Simulation summary

* Nb₂WCN₂ (space group P3m1, trigonal), uniaxial strain ε = +1.6% along [0001]: PBEsol N(E) within ~0.2 eV of E_F 0.164 states/eV per atom